We ran MACE-MPA-0 (machine-learned potential) on BaInBi (P63/mmc) and found that its volume is 38.6 Å^3/atom.